Computed values

r²SCAN+rVV10 gives Sn4Hg2S3Te3 in Pm (at 4 GPa) a calculated smallest direct gap of 0.646 eV.